Crystal; System; Theory; Remark; Result
non-crystalline Ga-Zn oxide of metal composition Ga:Zn = 5:1; Ga atom (bonded to 4 O at 1.82 to 1.84 Å), quenched, defect-free, sample ID 5; HSE06 on r2SCAN geometries; "such values missed their lab check; a learned potential made the glass; the sign means little, as η is near 1"; ⁷¹Ga quadrupole coupling constant (C_Q) 8.0 MHz
non-crystalline In-Ga oxide of metal composition In:Ga = 1:5; "Ga atom (neighbours O at 1.86, 1.91, 1.93 and 1.98 Å; H at 1.80 Å; nearest metal Ga at 2.74 Å; 1.8 Å from the defect) at an O vacancy holding two H (charge +2; as one H on metal and a hydroxyl; the missing O was bonded to 1 In and 2 Ga; nearest metals Ga at 1.8 Å, Ga at 1.9 Å, In at 2.3 Å, Ga at 3.1 Å and Ga at 3.3 Å)"; r²SCAN; "such values missed their lab check; a learned potential made the glass"; "⁷¹Ga quadrupole coupling constant (C_Q) 21.7 MHz; EFG tensor asymmetry 0.16"